Computed values

compound; symmetry; case; functional; remark; result
monoclinic (P21/c) Hf0.5Zr0.5O2 with Gd on 12.5% of the cation sites, Ge on 6.25% of the cation sites and compensating vacancies on 3.12% of the O sites; -; stress-free, one quasi-random Hf13Zr13Gd4Ge2O62 cell; r2SCAN meta-GGA; not checked against measurements; "min(a_pc, b_pc, c_pc) 5.189 angstrom; intermediate pseudocubic lattice parameter 5.198 angstrom; longest pseudocubic lattice parameter 5.351 angstrom"
GaN; F4̄3m; Sn_Ga at the ISF on the (111) plane, charge +1; r2SCAN meta-GGA; not checked against measurements; "dopant segregation energy at the site closest to the fault plane, taken from the side of the polar fault with the lower dopant energy, negative values meaning segregation is favored 0.070 eV; minimum segregation energy over sites near the planar fault, for the side of the polar fault on which the defect has the lower energy, negative if bound to the fault -0.007 eV"
heavily bismuth-doped silicon (Fd-3m, 3.12% of sites substituted, 1.5×10²¹ cm⁻³); -; periodic array of neutral dopants, at the undoped r2SCAN lattice, no spin-orbit coupling; HSE06 on r2SCAN geometries; not checked against measurements; "ratio of free-electron concentration to dopant concentration 1; computed host bandgap before doping 1.142 eV"
InGaZnO₄ quenched into the amorphous state at 3 K ps⁻¹; -; "O atom (bonded to 1 In, 1 Ga and 1 Zn; 2.71 Å from the defect) at an O vacancy holding one H (charge +1; as H on metal; the missing O was bonded to 2 In, 1 Ga and 1 Zn; nearest metals Ga at 1.6 Å, Zn at 2.0 Å, In at 2.2 Å, In at 2.6 Å and Zn at 3.3 Å)"; LAK on r2SCAN geometries; "such values missed their lab check; a learned potential made the glass"; ¹⁷O QCC (C_Q) 4.90 MHz
amorphous In2O3; -; "In atom (neighbours O at 2.08, 2.13, 2.15, 2.18 and 2.20 Å; nearest metal In at 3.25 Å; 2.57 Å from the defect) at interstitial H (charge +1; as a hydroxyl; nearest metals In at 2.6 Å, In at 2.6 Å, In at 2.7 Å, In at 3.1 Å and In at 3.3 Å)"; r2SCAN meta-GGA; "such values missed their lab check, which had only other elements; a learned potential made the glass"; "quadrupole coupling constant C_Q of ¹¹⁵In 277 MHz; EFG tensor asymmetry 0.35"
reaction Ir(cod)* + O* → Ir* + cyclo[CH(O)CH2CH2CHCHCH2CH2CH]* on Ir(211); -; cod: 1,5-cyclooctadiene; optB88-vdW//rev-vdW-DF2; this method puts whole depositions too far uphill; reaction energy for separately adsorbed reactants and products 1.08 eV
Ru (0001), bare; -; "reaction Ru(dmbd)(CO)3 → C9H9O3Ru* + H* (by C-H scission; Ru(dmbd)(CO)3 = tricarbonyl(2,3-dimethylbutadiene)ruthenium) at a full inhibitor layer of ethanol (bound by EtOH → C2H5O* + ½ H2; 5.7 per nm²), 1.57 nm² cell, gas at 10 Pa"; transition-state theory on rev-vdW-DF2//r2SCAN+rVV10; "not checked against measurements; an unconfirmed saddle; the inhibitors move aside, over an unknown barrier; with estimated vibrations"; log10 k_fwd (k_fwd in s⁻¹, adsorbed reactant) at 250 °C -7.5
the reaction CHCHCCH* → CHCCHC* + H* on Cu(111); -; -; RPBE//rev-vdW-DF2; -; barrier height from the adsorbed reactant to the transition state 1.76 eV
clean 2×1-reconstructed Si(001) surface; -; "band of the Si-H stretch of SiH3 bonded to Si (the lower in wavenumber of 2 such; one mode per cell) at the reacting site after the step Si2H6(g) → Si2H5* + H* (at the two atoms of one dimer (bare Si and bare C)), 2.4 nm² cell"; DFT (PBEsol); the product may have lower forms; ν̃_harm 1813 cm⁻¹
Gd–Ge co-doped polar o-phase HfO₂ (Pca2_1) with Gd on 12.5% and Ge on 6.25% of cation sites, compensated by vacancies on 3.12% of O sites; -; stress-free, one quasi-random Hf26Gd4Ge2O62 cell; DFT (PBEsol); -; "average low-frequency dielectric constant at constant strain 23.8; ε_a at fixed strain (static, long axis) 21.3; static relative permittivity ε_r along the b axis at constant strain 24.9; static k value along the polar c axis at fixed strain 25.2"
polar orthorhombic (Pca21) ZrO2 with Sc on 6.25% of the cation sites and Nb on 6.25% of the cation sites; -; stress-free, one quasi-random Zr28Sc2Nb2O64 cell, uniform polarization reversal through the tetragonal structure; r2SCAN+rVV10; not checked against measurements; "barrier height for polarization switching 40.2 meV per formula unit; energy of the polarization-reversed state with respect to the starting state, for a fixed dopant arrangement -0.4 meV per formula unit; spontaneous polarisation along c, taken as half the switched charge 54.2 μC cm⁻²"
glassy Ga₂O₃; -; "Ga atom (bonded to 4 O; 3.60 Å from the defect) at interstitial H (charge -1; as H on metal; nearest metals Ga at 1.6 Å, Ga at 2.8 Å, Ga at 2.9 Å, Ga at 3.0 Å and Ga at 3.2 Å)"; r2SCAN meta-GGA; "such values missed their lab check; a learned potential made the glass; usually not the lowest form at this charge"; "⁷¹Ga NMR quadrupolar coupling parameter C_Q 5.7 MHz; EFG tensor asymmetry 0.78"